DFT results

HSE06 hybrid DFT gives LiCrS2 (C2/m, #12) (+1.6% biaxial strain in the (001) plane) a largest single-site spin moment (m_max) of 2.992 μ_B. In experiments on unstrained LiCrS2 (P-3m1), the ordered moment is 2.26 μB (for Cr, powder neutron diffraction).